First-principles data

compound  space group  case  functional  remark  result
triclinic strontium bismuth oxide Sr₆Bi₂O₁₁  P1  mobile electrons  r2SCAN + spin-orbit coupling  -  thermoelectric power at 900 K and a carrier density of 1e+18 cm⁻³ -575 μV/K; thermoelectric power at 900 K and a carrier density of 1e+19 cm⁻³ -378 μV/K; thermoelectric power at 900 K and a carrier density of 1e+20 cm⁻³ -191 μV/K; thermoelectric power at 900 K and a carrier density of 1e+21 cm⁻³ -43 μV/K
sulphotsumoite (Bi₃Te₂S)  -  mobile electrons  r2SCAN + spin-orbit coupling  The undoped crystal's own electrons and holes change the coefficient by 10 μV/K or more up to 10²⁰ per cm³ at 300 K, up to 10²⁰ at 600 K and up to 10²¹ at 900 K, and the second set's often at heavier doping and lower temperature too. Those values, of which some even have their sign reversed, hang on the gap, and on giving electrons and holes the same relaxation time. r2SCAN usually makes a gap too narrow. HSE06 gives these bands a gap of 0.04 eV  thermoelectric power at 900 K and a carrier density of 1e+18 cm⁻³ 0 μV/K; thermoelectric power at 900 K and a carrier density of 1e+19 cm⁻³ -3 μV/K
C4H5LiO2  C2/c  holes  HSE06 + spin-orbit coupling  -  thermoelectric power at 900 K and a carrier density of 1e+21 cm⁻³ 155 μV/K
orthorhombic yttrium oxytungstate  P2₁2₁2₁  holes in the valence band  DFT-HSE06  The holes are so heavy that they may hop rather than move in bands, which the calculation assumes  thermoelectric power at 900 K and a carrier density of 1e+18 cm⁻³ 820 μV/K; thermoelectric power at 900 K and a carrier density of 1e+19 cm⁻³ 622 μV/K; thermoelectric power at 900 K and a carrier density of 1e+20 cm⁻³ 424 μV/K; thermoelectric power at 900 K and a carrier density of 1e+21 cm⁻³ 230 μV/K
monoclinic antimony selenide  P2₁/m  mobile electrons  HSE06 + spin-orbit coupling  -  thermoelectric power at 900 K and a carrier density of 1e+18 cm⁻³ -47 μV/K
Ba5As2OS  Cmc21  electrons  r2SCAN + spin-orbit coupling  The undoped crystal's own electrons and holes change the coefficient by 10 μV/K or more up to 10¹⁸ per cm³ at 900 K, and the second set's often at heavier doping and lower temperature too. Those values hang on the gap, and on giving electrons and holes the same relaxation time. r2SCAN usually makes a gap too narrow. HSE06 gives these bands a gap of 1.12 eV  thermoelectric power at 900 K and a carrier density of 1e+21 cm⁻³ -53 μV/K
Ca3N2  R-3c  holes  HSE06 + spin-orbit coupling  -  thermoelectric power at 900 K and a carrier density of 1e+18 cm⁻³ 856 μV/K; thermoelectric power at 900 K and a carrier density of 1e+19 cm⁻³ 658 μV/K; thermoelectric power at 900 K and a carrier density of 1e+20 cm⁻³ 460 μV/K; thermoelectric power at 900 K and a carrier density of 1e+21 cm⁻³ 262 μV/K
monoclinic barium bismuth oxide Ba₅Bi₂O₁₀  Cc  holes in the valence band  HSE06 + spin-orbit coupling  The holes are so heavy that they may hop rather than move in bands, which the calculation assumes  thermoelectric power at 900 K and a carrier density of 1e+18 cm⁻³ 874 μV/K; thermoelectric power at 900 K and a carrier density of 1e+19 cm⁻³ 675 μV/K; thermoelectric power at 900 K and a carrier density of 1e+20 cm⁻³ 477 μV/K; thermoelectric power at 900 K and a carrier density of 1e+21 cm⁻³ 276 μV/K
MgZn4Te5  P3m1  electrons  HSE06 + spin-orbit coupling  -  thermoelectric power at 900 K and a carrier density of 1e+18 cm⁻³ -449 μV/K; thermoelectric power at 900 K and a carrier density of 1e+19 cm⁻³ -268 μV/K; thermoelectric power at 900 K and a carrier density of 1e+20 cm⁻³ -158 μV/K
monoclinic Ge₂AsS₂  C2/m  holes in the valence band  r2SCAN + spin-orbit coupling  The undoped crystal's own electrons and holes change the coefficient by 10 μV/K or more up to 10²¹ per cm³ at 300 K, up to 10²¹ at 600 K and up to 10²¹ at 900 K, and the second set's often at heavier doping and lower temperature too. Those values hang on the overlap, and on giving electrons and holes the same relaxation time. r2SCAN can close a real gap. HSE06 gives these bands no gap  thermoelectric power at 900 K and a carrier density of 1e+21 cm⁻³ 6 μV/K
D024 HfPd₃  -  holes in the valence band  r2SCAN + spin-orbit coupling  The undoped crystal's own electrons and holes change the coefficient by 10 μV/K or more up to 10²¹ per cm³ at 300 K, up to 10²¹ at 600 K and up to 10²¹ at 900 K, and the second set's often at heavier doping and lower temperature too. Those values hang on the overlap, and on giving electrons and holes the same relaxation time. HSE06 gives these bands no gap  thermoelectric power at 900 K and a carrier density of 1e+18 cm⁻³ 8 μV/K; thermoelectric power at 900 K and a carrier density of 1e+19 cm⁻³ 8 μV/K; thermoelectric power at 900 K and a carrier density of 1e+20 cm⁻³ 8 μV/K
Bi2MgSe4  R-3m  holes  HSE06 + spin-orbit coupling  -  thermoelectric power at 900 K and a carrier density of 1e+21 cm⁻³ 122 μV/K
BaSr3Sn2  Pmc21  holes  r2SCAN + spin-orbit coupling  The undoped crystal's own electrons and holes change the coefficient by 10 μV/K or more up to 10¹⁹ per cm³ at 600 K and up to 10²⁰ at 900 K, and the second set's often at heavier doping and lower temperature too. Those values, of which some even have their sign reversed, hang on the gap, and on giving electrons and holes the same relaxation time. r2SCAN usually makes a gap too narrow  thermoelectric power at 900 K and a carrier density of 1e+19 cm⁻³ 50 μV/K
rhombohedral KH₃F₄  R3̄c  holes in the valence band  HSE06 + spin-orbit coupling  The holes are so heavy that they may hop rather than move in bands, which the calculation assumes  thermoelectric power at 900 K and a carrier density of 1e+18 cm⁻³ 990 μV/K; thermoelectric power at 900 K and a carrier density of 1e+19 cm⁻³ 792 μV/K; thermoelectric power at 900 K and a carrier density of 1e+20 cm⁻³ 594 μV/K; thermoelectric power at 900 K and a carrier density of 1e+21 cm⁻³ 396 μV/K
tetragonal silver cadmium oxide Ag₂CdO₄  I4₁/a  holes in the valence band  HSE06 + spin-orbit coupling  The holes are so heavy that they may hop rather than move in bands, which the calculation assumes  thermoelectric power at 900 K and a carrier density of 1e+18 cm⁻³ 900 μV/K; thermoelectric power at 900 K and a carrier density of 1e+19 cm⁻³ 702 μV/K; thermoelectric power at 900 K and a carrier density of 1e+20 cm⁻³ 504 μV/K; thermoelectric power at 900 K and a carrier density of 1e+21 cm⁻³ 306 μV/K
trigonal intermetallic CaMg₅Bi₄  P3̄m1  holes in the valence band  r2SCAN + spin-orbit coupling  The undoped crystal's own electrons and holes change the coefficient by 10 μV/K or more up to 10¹⁹ per cm³ at 300 K, up to 10²⁰ at 600 K and up to 10²⁰ at 900 K, and the second set's often at heavier doping and lower temperature too. Those values, of which some even have their sign reversed, hang on the gap, and on giving electrons and holes the same relaxation time. r2SCAN usually makes a gap too narrow. HSE06 gives these bands no gap  thermoelectric power at 900 K and a carrier density of 1e+19 cm⁻³ -56 μV/K; thermoelectric power at 900 K and a carrier density of 1e+20 cm⁻³ 65 μV/K